DFT results

We ran r2SCAN-D4//ωB97X-D3(BJ) on the gas-phase dissociative ionization e⁻ + SiCl2(OMe2) → SiCl2 + Me2O⁺ + 2 e⁻ (remark: not checked against measurements) and found that its thermochemical reaction threshold ΔE(0 K) is 10.13 eV. When the gas-phase dissociative electron attachment e⁻ + SiH3(nBu) → SiH3 + nBu⁻ is calculated with r2SCAN-D4//ωB97X-D3(BJ) (remark: not checked against measurements), the thermochemical reaction threshold ΔE(0 K) is 3.46 eV. When the gas-phase ion-pair formation e⁻ + Si(OMe)2(OiPr) → Si(OMe)2⁺ + OiPr⁻ + e⁻ is calculated with r2SCAN-D4//ωB97X-D3(BJ) (remark: not checked against measurements), the thermochemical reaction threshold ΔE(0 K) is 9.58 eV. We ran CCSD(T)//ωB97X-D3(BJ) on electron ionization of gaseous SnH(CF₃) with neutral loss of SnH to leave CF₃⁺ and 2 free electrons (remark: not checked against measurements) and found that its thermochemical reaction threshold ΔE(0 K) is 11.41 eV. When the gas-phase ion-pair formation e⁻ + c-C3H6 → C3H5⁺ (SMILES [CH]1CC1) (rearranged) + H⁻ + e⁻ (parent molecule: cyclopropane) is calculated with ωB97M-V//ωB97X-D3(BJ) (remark: not checked against measurements), the thermochemical reaction threshold ΔE(0 K) is 10.64 eV. We ran B2GP-PLYP-D3(BJ)//ωB97X-D3(BJ) on the gas-phase DEA reaction CClBr₃ + e⁻ → CClBr₂ + Br⁻ (remark: not checked against measurements) and found that its thermochemical reaction threshold ΔE(0 K) is -1.01 eV. When the gas-phase ion-pair formation e⁻ + SiF2(OtBu) → SiF2⁻ + OtBu⁺ (rearranged) + e⁻ is calculated with ωB97M-V//ωB97X-D3(BJ) (remark: not checked against measurements), the thermochemical reaction threshold ΔE(0 K) is 8.36 eV. When e + InH₂(PH₃) → PH₃ + InH₂+ + 2e (dissociative ionization, gas phase) is calculated with B2GP-PLYP-D3(BJ)//ωB97X-D3(BJ) (remark: not checked against measurements), the thermochemical reaction threshold ΔE(0 K) is 7.03 eV. We ran r2SCAN-D4//ωB97X-D3(BJ) on the gas-phase dissociative electron attachment e⁻ + ZrCl4(PMe3) → ZrCl3(PMe3)⁻ + Cl (remark: not checked against measurements) and found that its thermochemical reaction threshold ΔE(0 K) is 3.63 eV. We ran r2SCAN-D4//ωB97X-D3(BJ) on the gas-phase ion-pair formation e⁻ + SiH2(OMe2) → SiH2⁻ + Me2O⁺ + e⁻ (remark: not checked against measurements) and found that its thermochemical reaction threshold ΔE(0 K) is 9.00 eV. When the gas-phase dissociative ionization e⁻ + SnHMe → SnMe + H⁺ + 2 e⁻ is calculated with B2GP-PLYP-D3(BJ)//ωB97X-D3(BJ) (remark: not checked against measurements), the thermochemical reaction threshold ΔE(0 K) is 16.08 eV. When the gas-phase ion-pair formation e⁻ + RuCpMe(CO) → RuMe(CO)⁺ + Cp⁻ + e⁻ is calculated with PBE0-D3(BJ)//ωB97X-D3(BJ) (remark: not checked against measurements), the thermochemical reaction threshold ΔE(0 K) is 9.38 eV. We ran r2SCAN-D4//ωB97X-D3(BJ) on the capture of a free electron by vapor-phase Ru(C₂H₄)(CO)₄ with dissociation to Ru(C₂H₄)(CO)₃⁻ + CO (remark: not checked against measurements) and found that its thermochemical reaction threshold ΔE(0 K) is -0.25 eV. When the gas-phase ion-pair formation e⁻ + SnH2(vinyl) → SnH(vinyl)⁺ (rearranged) + H⁻ + e⁻ is calculated with B2GP-PLYP-D3(BJ)//ωB97X-D3(BJ) (remark: not checked against measurements), the thermochemical reaction threshold ΔE(0 K) is 7.82 eV. When the gas-phase dissociative ionization e⁻ + Ag(Me-amd) → Ag⁺ + Me-amd + 2 e⁻ (Me-amd: N,N'-dimethylacetamidinato) is calculated with B2GP-PLYP-D3(BJ)//ωB97X-D3(BJ) (remark: not checked against measurements), the thermochemical reaction threshold ΔE(0 K) is 9.58 eV. When the gas-phase dissociative electron attachment e⁻ + InMe(dmae) → InMe⁻ + dmae (dmae: 2-dimethylaminoethoxo) is calculated with B2GP-PLYP-D3(BJ)//ωB97X-D3(BJ) (remark: not checked against measurements), the thermochemical reaction threshold ΔE(0 K) is 2.40 eV.